{"formula": "Ag(111) whose terrace holds 3.5 F atoms per nm²", "case": "etch step *AgF + *F → AgF2(g) (the Ag is an adatom, and takes F from the terrace), 1.15 nm² cell", "xc": "r2SCAN+rVV10", "Ag-F distance at the transition state (a bond that the reaction forms) [Å]": 2.45, "Ag-F distance at the transition state (a bond that the reaction breaks, shortest of 3) [Å]": 2.37, "Ag-F distance at the transition state (a bond that the reaction breaks, longest of 3) [Å]": 2.44, "lower bound on the transition state's imaginary frequency [cm-1]": 30}